transition-state theory with Eckart tunneling on r²SCAN-D4//ωB97X-D3(BJ) (ωB97X-V for some structures) run on the gas-phase protolysis WH2(O)F2 + H2 → WH3(O)F + HF (remark: the same calculation in ωB97M-V missed its lab check on rates) finished: log10 of the high-pressure-limit rate constant (cm³ molecule⁻¹ s⁻¹) at 100 °C = -26.8, log10 of the high-pressure-limit rate constant (cm³ molecule⁻¹ s⁻¹) at 200 °C = -23.7, log10 of the high-pressure-limit rate constant (cm³ molecule⁻¹ s⁻¹) at 300 °C = -21.7, log10 of the high-pressure-limit rate constant (cm³ molecule⁻¹ s⁻¹) at 400 °C = -20.3